## ordered GaAs0.75Sb0.25 (Pmm2)
PBEsol+D3 results
calculated bandgap energy: 0.00 eV
observed: GaAs0.75Sb0.25 (alloy, F-43m): band gap = 1.08 eV (film, 300 K, photoemission)

## cubic tungsten(VI) oxide, +2% biaxial strain parallel to (001)
GW (G₀W₀@PBEsol) results
calculated bandgap energy: 0.88 eV
observed: unstrained WO3 (monoclinic, P21/c): band gap = 2.8 eV

## CoPtPd2Si4 (Pm), under uniaxial strain of +1.5% in the [001] direction, other dimensions fixed
PBE results
calculated bandgap energy: 0.00 eV

## La2Pd4Ga3Al3 (P6/mmm), +2% biaxial strain in the (10-10) plane
PBE+SOC results
calculated bandgap energy: 0.00 eV

## ordered Sn0.5Si0.5C4 (P1), ordered P1 structure with 80% unlike-atom pairs
PBEsol results
calculated bandgap energy: 0.60 eV

## TaVO5 (P2/m)
HSEsol results
calculated bandgap energy: 1.59 eV

## ordered In0.5Al0.5N (R3m), at 1 GPa
PBE results
calculated bandgap energy: 0.88 eV
observed: In0.5Al0.5N (alloy, wurtzite, P63mc): optical gap = 2.56 eV (film, sputtered on sapphire, degenerate n-type 10^20-10^21 cm-3, Burstein-Moss shifted)

## CsRbFCl (P4mm), uniaxial strain ε = +1.5% along [110]
HSE06@PBE results
calculated bandgap energy: 6.20 eV

## SbTaSe4 (Cmmm)
PBEsol results
calculated bandgap energy: 0.00 eV

## AlB3N2P2 (P3m1), at 1 GPa
r2SCAN+rVV10 results
calculated bandgap energy: 0.00 eV

## sulvanite copper niobium sulfide (P-43m)
PBE results
calculated bandgap energy: 1.67 eV

## gamma-Si3N4 (Fd-3m)
HSE06@PBE results
calculated bandgap energy: 4.75 eV
observed: band gap = 5.05 eV (γ, spinel, direct)